First-principles data

(100)-oriented Cs₂NbCl₄I₂ surface [I4/mmm, tetragonal], t_film = 15.4 Å; DFT-HSE06; density of states within about 0.2 eV of the Fermi energy 0.565 states/eV per atom